## reactant complex of the gas-phase oxidative addition Rh(acetylacetonate)(CO) + H2S → RhH(acetylacetonate)(SH)(CO), singlet; acac: acetylacetonate
ωB97M-V//ωB97X-D3(BJ) results
remark: not checked against measurements
H − H(separated reactants) at 298 K: -131.0 kJ/mol